r2SCAN+rVV10 run on Sc4TaN5 (space group Immm) finished: shear modulus μ = 188 GPa, Young's modulus of elasticity = 449 GPa